Computed values

Crystal; Method; Remark; log10 of the forward rate constant in s⁻¹ at 200 °C; log10 of the forward rate constant in s⁻¹ at 300 °C; log10 of the forward rate constant in s⁻¹ at 400 °C; log10 of the reverse rate constant in s⁻¹ at 300 °C, per site at unit coverages; log10 of the reaction probability per gas-surface collision at 300 °C
elementary step CH₃NH₂* → CH₂NH₂* + H* at the Al/Ru-terminated (110) surface of RuAl; harmonic transition-state theory on rev-vdW-DF2; this method missed its lab check on barriers; 6.5; 7.6; 8.3; 5.4; 0.0
the reaction SiCl3F* → SiCl2F* + Cl* on Si/Ti-terminated Ti5Si3(0001); harmonic transition-state theory on optB88-vdW//rev-vdW-DF2; "the same calculation in rev-vdW-DF2 missed its lab check on barriers; the program warned about an electronic state; the barrier may be too low, as DFT didn't follow the whole path"; 12.4; 12.4; 12.4; -4.5; 0.0